First-principles data

[r2SCAN meta-GGA] non-crystalline In-Zn oxide of metal composition In:Zn = 1:5, Zn atom (bonded to 4 O; 3.97 Å from the defect) at an O vacancy holding one H (charge -1; as H on metal; the missing O was bonded to 4 Zn; nearest metals Zn at 1.7 Å, Zn at 1.8 Å, Zn at 1.9 Å, Zn at 2.1 Å and Zn at 3.2 Å) (remark: such values missed their lab check; a learned potential made the glass; it may ionize in a larger cell; metals trap two of the electrons, and in HSE06 such forms are almost never as stable as charge +1): ⁶⁷Zn NMR quadrupolar coupling parameter C_Q = 21.0 MHz, EFG asymmetry parameter η = 0.16